Simulation summary

Q: What does DFT (r2SCAN) give for CuMg₃O₄ in C2/m?
A: The volume is 9.4 Å³ per atom.

Q: What does hybrid DFT (HSE06) give for BaGaHSn in P3m1?
A: The energy of formation is -0.58 eV per atom.

Task: estimate the DD-RSH-CAM with spin-orbit coupling result for Ar₂F₆PTl in Fm3̄m.
Answer: theoretical excess of the least direct gap over the band gap by DD-RSH-CAM 0.14 eV

Q: What does r2SCAN+rVV10 give for Ba₂P₂PoS₅ in P1̄?
A: The density is 4.24 g/cm³ and the cohesive energy is 4.20 eV/atom.

Task: estimate the DFT (r2SCAN) result for GeMnY in Pnma.
Answer: net moment 0.00 μB per atom

Task: estimate the hybrid DFT (HSE06) result for Li2AlNbO5 in P4/nmm.
Answer: theoretical least direct gap 5.60 eV

Q: What does DFT (r2SCAN) give for RhSiY in Pnma?
A: The energy of formation is -1.11 eV per atom.

Task: estimate the r2SCAN+rVV10 result for UO3 in Cmcm.
Answer: density 8.30 g/cm³, energy above competing phases 101 meV/atom and cohesive energy 6.78 eV/atom
In experiments on UO3 (phase not stated), the density is 7.29 g/cm³ (288 to 298 K).

Task: estimate the DFT (r2SCAN) result for Li3MnSb2 in I-42d.
Answer: net moment 0.67 μB per atom

Task: estimate the DFT (r2SCAN) result for BaMoO₆Ra₂ in C2/m.
Answer: energy of formation -2.73 eV per atom

Task: estimate the r2SCAN+U result for MnO₂Sr in I4̄2d.
Answer: density 4.73 g/cm³

Task: estimate the r2SCAN+U result for As₆Fe₇O₂₄ in P1̄.
Answer: density 4.48 g/cm³ and energy above competing phases -8 meV/atom

Q: What does DFT (r2SCAN) give for B₂Be₂Mn in Immm?
A: The largest atomic moment is 2.31 μB, the magnetisation is 0.00 T, the size of the spin polarisation at Fermi level is 0.0 % and the lead of parallel spins over the best other order is -59 meV per magnetic atom.

Task: estimate the DFT (r2SCAN) result for BiHSr₂ in P4/nmm.
Answer: energy of formation -0.99 eV per atom

Task: estimate the r2SCAN+rVV10 result for lithium strontium vanadate in Cc.
Answer: density 3.69 g/cm³, energy above competing phases 25 meV/atom and cohesive energy 5.76 eV/atom

Q: What does DFT (r2SCAN) give for BeCo₃P₂ in P2₁2₁2₁?
A: The energy of formation is -0.34 eV per atom.

Q: What does DFT (r2SCAN) give for half-Heusler BiCoHf?
A: The net moment is 0.00 μB per atom.

Task: estimate the r2SCAN+rVV10 result for CsMgBr3 in Pm-3m.
Answer: density 4.31 g/cm³, energy above competing phases 29 meV/atom and cohesive energy 3.29 eV/atom

Task: estimate the DFT (PBE) result for Hf₂O₇W in P1̄.
Answer: net moment 0.00 μB per atom

Q: What does DFT (PBEsol) give for thallium tantalum selenide in I4̄3m?
A: The density is 7.73 g/cm³.

Task: estimate the r2SCAN+U result for Fe2AlTiO6 in P1.
Answer: net moment 0.00 μB per atom

Task: estimate the DFT (PBE) result for F₄MnRb in R3̄.
Answer: net moment 0.67 μB per atom

Q: What does r2SCAN+rVV10 give for KNi₂P₂ in Cmcm?
A: The volume is 18.5 Å³ per atom.

Q: What does DFT (r2SCAN) give for barium antimonate in P6₃/mcm?
A: The density is 5.57 g/cm³, the energy above competing phases is -157 meV/atom and the cohesive energy is 4.76 eV/atom.

Q: What does DFT (PBE) give for BrCa₃Cl₂F₃ in C2/m?
A: The density is 2.89 g/cm³, the energy above competing phases is 11 meV/atom and the cohesive energy is 4.60 eV/atom.

Task: estimate the DFT (r2SCAN) result for laurionite-type lead hydroxyiodide.
Answer: net moment 0.00 μB per atom

Q: What does r2SCAN+U give for Fe₂O₆U in P3̄1m?
A: The largest atomic moment is 3.98 μB, the magnetisation is 0.00 T and the lead of parallel spins over the best other order is -3 meV per magnetic atom.

Q: What does r2SCAN+rVV10, from the optical spectrum give for Pt₂Se₂Ta₁₁W₃ in P4mm (wavelength: 633, thickness: 10)?
A: The plasma energy of the free electrons is 3.98 eV.

Q: What does r2SCAN+U give for NbMoCl6 in C2?
A: The density is 3.21 g/cm³ and the energy above competing phases is 65 meV/atom.

Task: estimate the DFT (PBE) result for Fe₅Si₃Ta₄ in Amm2.
Answer: density 11.42 g/cm³, energy above competing phases 19 meV/atom, cohesive energy 6.42 eV/atom and states at Fermi level 0.73 per eV per atom

Q: What does DFT (PBE) give for Cr₂PSbSe₆ in Pmn2₁?
A: The theoretical least direct gap is 0.46 eV.

Q: What does DFT (r2SCAN) give for AgCa₄NiPt₄ in Pmmm?
A: The largest atomic moment is 0.28 μB, the magnetisation is 0.01 T, the size of the spin polarisation at Fermi level is 0.0 % and the lead of parallel spins over the best other order is 4.4 meV per magnetic atom.